Calculated properties

Within LAK on r2SCAN geometries, Fd-3m diamond doped to a level of 5.5×10²¹/cm³ by replacing 3.12% of its C with N (neutral dopants in a periodic supercell, lattice constants fixed at the undoped r2SCAN values, 3m site symmetry, without SOC) (remark: not checked against measurements) is found to have a fraction of the conduction band edge state on nitrogen of 10 % and a CBM spin splitting (minority − majority) of -0.581 eV.